Calculated properties

Within r²SCAN, InP (indium monophosphide) [F-43m, no. 216] (pure shear stress on the (001) plane in the [100] direction) is found to have a distance between the In-P neighbours that the load stretches most (at 17.5% shear strain) of 2.626 Å, a distance between the In-P neighbours that the load stretches most (at 21% shear strain) of 2.645 Å, a distance between the In-P neighbours that the load stretches most (at 24.5% shear strain) of 2.663 Å, a distance between the In-P neighbours that the load stretches most (at 28% shear strain) of 2.677 Å and a distance between the In-P neighbours that the load stretches most (at 29.8% shear strain) of 2.684 Å.